formula, theory, remark, result
Pt3Tc/a-SiO2 stack, DFT (r2SCAN), a learned potential made the glass, metal gate effective work function 4.93 eV; Φm of the separated electrode 5.14 eV; unrelaxed work of adhesion 0.617 J m-2
Mo3Sn/a-ZrO2 stack, DFT (r2SCAN), a learned potential made the glass; this method failed a lab check: effective work function on HfO₂, metal gate effective work function 4.17 eV